TiSi2(s) deposition via Ti(CH3CH(CH3)O)4(g) + 4 SiH3Cl(g) → TiSi2(s) + 4 CH3C(CH3)O(g) + 2 SiCl2(g) + 8 H2(g) / optB88-vdW//rev-vdW-DF2 (remark: this method missed its lab check, putting depositions too far uphill) / reaction energy without zero-point or thermal corrections 8.40 eV / Gibbs free energy change at 200 °C for gaseous reactants and products each at 1 bar 1.50 eV / Gibbs free energy change at 300 °C for gaseous reactants and products each at 1 bar 0.28 eV / Gibbs free energy change at 400 °C for gaseous reactants and products each at 1 bar -0.96 eV
amorphous In-Ga oxide (In:Ga = 1:2), O atom (bonded to 1 In and 2 Ga; 3.77 Å from the defect) at interstitial H (charge +1; as a hydroxyl; nearest metals Ga at 2.3 Å, Ga at 2.7 Å, In at 2.7 Å, Ga at 2.8 Å and Ga at 2.9 Å) / HSE06 on r2SCAN geometries (remark: such values missed their lab check; a learned potential made the glass; includes a lasting rearrangement of the glass) / ¹⁷O C_Q 6.27 MHz